Calculated properties

Task: estimate the DFT (PBEsol) result for Ru2CuNi (space group Pmmm).
Answer: longest distance from Cu to its first shell of neighbours 2.611 Å

Q: What does DFT (PBEsol) give for CuAgInSn (space group P3m1) (+2% biaxial strain in the (10-10) plane) (remark: doubtful)?
A: The longest distance from Cu to its first shell of neighbours is 2.725 Å.

Task: estimate the DFT (PBEsol) result for Au3Cu4 (space group Imm2) (-1% biaxial strain in the (001) plane).
Answer: longest distance from Cu to its first shell of neighbours 2.971 Å

Q: What does DFT (PBE) give for CuZn4 (space group C2/m) (+2% uniaxial strain along [100])?
A: The longest distance from Cu to its first shell of neighbours is 2.728 Å and the mean transverse strain is -0.434 %.

Task: estimate the r2SCAN meta-GGA result for RuCuAl2 (space group Cmme) (-1.2% uniaxial strain along [100]).
Answer: longest distance from Cu to its first shell of neighbours 2.885 Å and mean transverse strain 0.258 %

Q: What does DFT (PBEsol) give for MnCu3 (space group Cmmm) (remark: not the ground state)?
A: The longest distance from Cu to its first shell of neighbours is 2.585 Å.

Task: estimate the DFT (PBE) result for Pd3AgCu2Sn2 (space group Pm) (+0.8% biaxial strain in the (001) plane).
Answer: longest distance from Cu to its first shell of neighbours 3.266 Å and strain normal to the (001) plane -0.921 %

Task: estimate the DFT (PBEsol) result for InCu7O4 (space group C2/m) (+0.75% biaxial strain in the (001) plane).
Answer: longest distance from Cu to its first shell of neighbours 1.845 Å and strain normal to the (001) plane -1.216 %

Q: What does DFT (PBEsol) give for IrCoCu4Al6 (space group P2/m) (at 8 GPa)?
A: The longest distance from Cu to its first shell of neighbours is 2.404 Å and the change in volume is -4.976 %.

Q: What does DFT (PBEsol) give for Ag2CuSn (space group Pmn21) (-3.6% biaxial strain in the (001) plane)?
A: The longest distance from Cu to its first shell of neighbours is 3.096 Å and the strain normal to the (001) plane is 6.078 %.

Q: What does DFT (PBE) give for Ni3AgCu2Sn2 (space group Pmm2)?
A: The longest distance from Cu to its first shell of neighbours is 3.084 Å.

Q: What does DFT (PBEsol) give for Cu3TaAs2I2 (space group Cmm2) (+1.5% biaxial strain in the (010) plane, other dimensions held) (remark: doubtful)?
A: The longest distance from Cu to its first shell of neighbours is 3.112 Å.

Q: What does DFT (PBEsol) give for InCuO (space group P2/c) (+3% uniaxial strain along [100])?
A: The longest distance from Cu to its first shell of neighbours is 1.810 Å.

Task: estimate the DFT (PBEsol) result for ScBa2Cu3O7 (space group Pmmm).
Answer: longest distance from Cu to its first shell of neighbours 1.932 Å

Task: estimate the DFT (PBE) result for AgCu3Ni2Sn2 (space group Amm2) (at 12 GPa).
Answer: longest distance from Cu to its first shell of neighbours 2.831 Å and change in volume -7.911 %

Task: estimate the DFT (PBEsol) result for CuZr (space group Cm) (+2.4% biaxial strain in the (100) plane).
Answer: longest distance from Cu to its first shell of neighbours 3.151 Å and strain normal to the (100) plane -3.441 %

Task: estimate the DFT (PBE) result for TiCuAl2 (space group Imm2) (+3% uniaxial strain along [010]).
Answer: longest distance from Cu to its first shell of neighbours 2.980 Å

Q: What does DFT (PBEsol) give for Hf4AgCu (space group C2/m) (-2% uniaxial strain along [001])?
A: The longest distance from Cu to its first shell of neighbours is 3.168 Å and the mean transverse strain is 0.703 %.

Q: What does r2SCAN meta-GGA give for IrCu2Al3 (space group Fmm2)?
A: The longest distance from Cu to its first shell of neighbours is 2.741 Å.

Task: estimate the DFT (PBE) result for Ni3Cu3Sn2 (space group Pmm2) (-1% biaxial strain in the (001) plane).
Answer: longest distance from Cu to its first shell of neighbours 2.945 Å

Q: What does DFT (PBE) give for TaCu (space group C2/m) (+1% biaxial strain in the (010) plane)?
A: The longest distance from Cu to its first shell of neighbours is 3.236 Å and the strain normal to the (010) plane is -1.182 %.

Q: What does DFT (PBEsol) give for IrNi5Cu2Al8 (space group Cmmm)?
A: The longest distance from Cu to its first shell of neighbours is 2.518 Å.

Q: What does DFT-LDA give for Rh2NiCu (space group Cm) (-1.5% uniaxial strain along [100])?
A: The longest distance from Cu to its first shell of neighbours is 2.640 Å and the mean transverse strain is 0.614 %.

Q: What does DFT-LDA give for eta2-AlCu (+1.2% uniaxial strain along [001])?
A: The longest distance from Cu to its first shell of neighbours is 2.753 Å and the mean transverse strain is -0.292 %.

Task: estimate the DFT (PBEsol) result for Ni3AuCu2Sn2 (space group Pm) (+1.2% biaxial strain in the (001) plane).
Answer: longest distance from Cu to its first shell of neighbours 2.909 Å and strain normal to the (001) plane -1.356 %

Q: What does DFT (PBE) give for CuP2 (space group P21/c) (-0.5% biaxial strain in the (010) plane)?
A: The longest distance from Cu to its first shell of neighbours is 2.477 Å.

Task: estimate the DFT (PBE) result for AgCuNiSn (space group Pmm2).
Answer: longest distance from Cu to its first shell of neighbours 3.033 Å

Q: What does DFT (PBEsol) give for AgCu2Sn (space group Pmn21) (+0.5% biaxial strain in the (001) plane)?
A: The longest distance from Cu to its first shell of neighbours is 3.081 Å and the strain normal to the (001) plane is -0.508 %.

Task: estimate the DFT (PBE) result for AuCuIn (space group Cmcm) (+1% biaxial strain in the (001) plane).
Answer: longest distance from Cu to its first shell of neighbours 2.840 Å and strain normal to the (001) plane -1.079 %

Task: estimate the DFT (PBEsol) result for Cu6Al5 (space group C2/c) (+3% biaxial strain in the (001) plane).
Answer: longest distance from Cu to its first shell of neighbours 2.728 Å and strain normal to the (001) plane -3.783 %

Q: What does DFT (PBE) give for CoCuZn4Hg4 (space group Cmm2) (-1.2% uniaxial strain along [100])?
A: The longest distance from Cu to its first shell of neighbours is 2.790 Å and the mean transverse strain is 0.413 %.

Q: What does DFT (PBEsol) give for AgCuS (space group Cmcm)?
A: The longest distance from Cu to its first shell of neighbours is 2.258 Å.